formula  system  method  remark  result
indium gallium oxide (amorphous, 1 In per 5 Ga)  O atom (bonded to 3 Ga; 2.71 Å from the defect) at interstitial H (charge +1; as a hydroxyl; nearest metals Ga at 2.5 Å, Ga at 2.6 Å, In at 2.8 Å, Ga at 2.8 Å and In at 2.9 Å)  LAK on r2SCAN geometries  such values missed their lab check; a learned potential made the glass  NQCC C_Q for ¹⁷O 5.30 MHz
indium zinc oxide (amorphous, 1 In per 3 Zn)  O atom (bonded to 1 In and 3 Zn; 3.07 Å from the defect) at an O vacancy (charge 0; the missing O was bonded to 2 In and 1 Zn; nearest metals Zn at 1.2 Å, In at 1.9 Å, In at 2.1 Å, Zn at 3.2 Å and Zn at 3.4 Å)  r²SCAN  such values missed their lab check; a learned potential made the glass  NQCC C_Q for ¹⁷O 2.70 MHz; electric field gradient asymmetry parameter 0.66